Simulation summary

N-type carriers in Ba2MgGa2P4 (C2/m) was studied in r²SCAN+SOC (remark: The undoped crystal's own electrons and holes change the coefficient by 10 μV/K or more up to 10¹⁸ per cm³ at 600 K and up to 10¹⁹ at 900 K, and the second set's often at heavier doping and lower temperature too. Those values hang on the gap, and on giving electrons and holes the same relaxation time. r2SCAN usually makes a gap too narrow. HSE06 gives these bands a gap of 0.91 eV), where its 300 K Seebeck coefficient when doped to 1e+18 carriers per cubic centimeter equals -538 uV/K, its 300 K Seebeck coefficient when doped to 1e+19 carriers per cubic centimeter equals -346 uV/K, its 300 K Seebeck coefficient when doped to 1e+20 carriers per cubic centimeter equals -175 uV/K and its 300 K Seebeck coefficient when doped to 1e+21 carriers per cubic centimeter equals -22 uV/K.

Holes in ScF3 (R-3c) was studied in HSE06+SOC (remark: The holes are so heavy that they may hop rather than move in bands, which the calculation assumes), where its 300 K Seebeck coefficient when doped to 1e+18 carriers per cubic centimeter equals 834 uV/K, its 300 K Seebeck coefficient when doped to 1e+19 carriers per cubic centimeter equals 636 uV/K, its 300 K Seebeck coefficient when doped to 1e+20 carriers per cubic centimeter equals 438 uV/K and its 300 K Seebeck coefficient when doped to 1e+21 carriers per cubic centimeter equals 240 uV/K.

Within r²SCAN+SOC, holes in Zr2SeS3 (C2/m) (remark: The undoped crystal's own electrons and holes change the coefficient by 10 μV/K or more up to 10¹⁹ per cm³ at 900 K, and the second set's often at heavier doping and lower temperature too. Those values hang on the gap, and on giving electrons and holes the same relaxation time. r2SCAN usually makes a gap too narrow. HSE06 gives these bands a gap of 1.26 eV) is found to have a 300 K Seebeck coefficient when doped to 1e+18 carriers per cubic centimeter of 495 uV/K, a 300 K Seebeck coefficient when doped to 1e+19 carriers per cubic centimeter of 308 uV/K, a 300 K Seebeck coefficient when doped to 1e+20 carriers per cubic centimeter of 172 uV/K and a 300 K Seebeck coefficient when doped to 1e+21 carriers per cubic centimeter of 46 uV/K.

Within r²SCAN+SOC, holes in LaMg3Sb3 (R-3) (remark: The undoped crystal's own electrons and holes change the coefficient by 10 μV/K or more up to 10¹⁸ per cm³ at 900 K, and the second set's often at heavier doping and lower temperature too. Those values hang on the gap, and on giving electrons and holes the same relaxation time. r2SCAN usually makes a gap too narrow. HSE06 gives these bands a gap of 0.97 eV) is found to have a 300 K Seebeck coefficient when doped to 1e+18 carriers per cubic centimeter of 376 uV/K, a 300 K Seebeck coefficient when doped to 1e+19 carriers per cubic centimeter of 193 uV/K, a 300 K Seebeck coefficient when doped to 1e+20 carriers per cubic centimeter of 81 uV/K and a 300 K Seebeck coefficient when doped to 1e+21 carriers per cubic centimeter of 28 uV/K.

Within r²SCAN+SOC, holes in Sr4GaTaO8 (Cmmm) is found to have a 300 K Seebeck coefficient when doped to 1e+18 carriers per cubic centimeter of 644 uV/K, a 300 K Seebeck coefficient when doped to 1e+19 carriers per cubic centimeter of 446 uV/K, a 300 K Seebeck coefficient when doped to 1e+20 carriers per cubic centimeter of 255 uV/K and a 300 K Seebeck coefficient when doped to 1e+21 carriers per cubic centimeter of 98 uV/K.

Within HSE06+SOC, holes in BaGa2(P2O7)2 (P-1) is found to have a 300 K Seebeck coefficient when doped to 1e+18 carriers per cubic centimeter of 712 uV/K, a 300 K Seebeck coefficient when doped to 1e+19 carriers per cubic centimeter of 514 uV/K, a 300 K Seebeck coefficient when doped to 1e+20 carriers per cubic centimeter of 316 uV/K and a 300 K Seebeck coefficient when doped to 1e+21 carriers per cubic centimeter of 126 uV/K.

N-type carriers in Zn3Sb2 (C2/m) was studied in HSE06+SOC, where its 300 K Seebeck coefficient when doped to 1e+18 carriers per cubic centimeter equals -31 uV/K, its 300 K Seebeck coefficient when doped to 1e+19 carriers per cubic centimeter equals -118 uV/K and its 300 K Seebeck coefficient when doped to 1e+20 carriers per cubic centimeter equals -22 uV/K.

Holes in BaSrMg2F8 (I-4) was studied in HSE06+SOC (remark: The holes are so heavy that they may hop rather than move in bands, which the calculation assumes), where its 300 K Seebeck coefficient when doped to 1e+18 carriers per cubic centimeter equals 765 uV/K, its 300 K Seebeck coefficient when doped to 1e+19 carriers per cubic centimeter equals 567 uV/K, its 300 K Seebeck coefficient when doped to 1e+20 carriers per cubic centimeter equals 370 uV/K and its 300 K Seebeck coefficient when doped to 1e+21 carriers per cubic centimeter equals 184 uV/K.

Within r²SCAN+SOC, holes in NaTlO2 (R-3m) (remark: The undoped crystal's own electrons and holes change the coefficient by 10 μV/K or more up to 10¹⁹ per cm³ at 900 K, and the second set's often at heavier doping and lower temperature too. Those values hang on the gap, and on giving electrons and holes the same relaxation time. r2SCAN usually makes a gap too narrow. HSE06 gives these bands a gap of 1.80 eV) is found to have a 300 K Seebeck coefficient when doped to 1e+18 carriers per cubic centimeter of 648 uV/K, a 300 K Seebeck coefficient when doped to 1e+19 carriers per cubic centimeter of 453 uV/K, a 300 K Seebeck coefficient when doped to 1e+20 carriers per cubic centimeter of 277 uV/K and a 300 K Seebeck coefficient when doped to 1e+21 carriers per cubic centimeter of 177 uV/K.

Within HSE06+SOC, holes in HgGa4As4S (R3m) is found to have a 300 K Seebeck coefficient when doped to 1e+18 carriers per cubic centimeter of 350 uV/K, a 300 K Seebeck coefficient when doped to 1e+19 carriers per cubic centimeter of 181 uV/K, a 300 K Seebeck coefficient when doped to 1e+20 carriers per cubic centimeter of 80 uV/K and a 300 K Seebeck coefficient when doped to 1e+21 carriers per cubic centimeter of 39 uV/K.

Within r²SCAN+SOC, holes in CsCl-type BaS is found to have a 300 K Seebeck coefficient when doped to 1e+18 carriers per cubic centimeter of 597 uV/K, a 300 K Seebeck coefficient when doped to 1e+19 carriers per cubic centimeter of 400 uV/K, a 300 K Seebeck coefficient when doped to 1e+20 carriers per cubic centimeter of 211 uV/K and a 300 K Seebeck coefficient when doped to 1e+21 carriers per cubic centimeter of 77 uV/K.

Within r²SCAN+SOC, electrons in BaMg2FeH8 (P-3m1) is found to have a 300 K Seebeck coefficient when doped to 1e+18 carriers per cubic centimeter of -560 uV/K, a 300 K Seebeck coefficient when doped to 1e+19 carriers per cubic centimeter of -363 uV/K, a 300 K Seebeck coefficient when doped to 1e+20 carriers per cubic centimeter of -176 uV/K and a 300 K Seebeck coefficient when doped to 1e+21 carriers per cubic centimeter of -50 uV/K.

Within r²SCAN+SOC, holes in HgCd2S3 (Cc) (remark: The undoped crystal's own electrons and holes change the coefficient by 10 μV/K or more up to 10¹⁸ per cm³ at 900 K, and the second set's often at heavier doping and lower temperature too. Those values hang on the gap, and on giving electrons and holes the same relaxation time. r2SCAN usually makes a gap too narrow. HSE06 gives these bands a gap of 1.51 eV) is found to have a 300 K Seebeck coefficient when doped to 1e+18 carriers per cubic centimeter of 592 uV/K, a 300 K Seebeck coefficient when doped to 1e+19 carriers per cubic centimeter of 394 uV/K, a 300 K Seebeck coefficient when doped to 1e+20 carriers per cubic centimeter of 204 uV/K and a 300 K Seebeck coefficient when doped to 1e+21 carriers per cubic centimeter of 63 uV/K.

N-type carriers in Ba2GeP2 (P2_1/c) was studied in r²SCAN+SOC (remark: The undoped crystal's own electrons and holes change the coefficient by 10 μV/K or more up to 10¹⁸ per cm³ at 600 K and up to 10¹⁹ at 900 K, and the second set's often at heavier doping and lower temperature too. Those values hang on the gap, and on giving electrons and holes the same relaxation time. r2SCAN usually makes a gap too narrow. HSE06 gives these bands a gap of 0.94 eV), where its 300 K Seebeck coefficient when doped to 1e+18 carriers per cubic centimeter equals -518 uV/K, its 300 K Seebeck coefficient when doped to 1e+19 carriers per cubic centimeter equals -323 uV/K, its 300 K Seebeck coefficient when doped to 1e+20 carriers per cubic centimeter equals -151 uV/K and its 300 K Seebeck coefficient when doped to 1e+21 carriers per cubic centimeter equals -35 uV/K.

Within HSE06+SOC, holes in cubic Rb2Se (remark: The holes are so heavy that they may hop rather than move in bands, which the calculation assumes) is found to have a 300 K Seebeck coefficient when doped to 1e+18 carriers per cubic centimeter of 741 uV/K, a 300 K Seebeck coefficient when doped to 1e+19 carriers per cubic centimeter of 543 uV/K, a 300 K Seebeck coefficient when doped to 1e+20 carriers per cubic centimeter of 346 uV/K and a 300 K Seebeck coefficient when doped to 1e+21 carriers per cubic centimeter of 162 uV/K.

Holes in Sn3O4 (P2_1/c) was studied in HSE06+SOC, where its 300 K Seebeck coefficient when doped to 1e+18 carriers per cubic centimeter equals 664 uV/K, its 300 K Seebeck coefficient when doped to 1e+19 carriers per cubic centimeter equals 466 uV/K, its 300 K Seebeck coefficient when doped to 1e+20 carriers per cubic centimeter equals 269 uV/K and its 300 K Seebeck coefficient when doped to 1e+21 carriers per cubic centimeter equals 90 uV/K.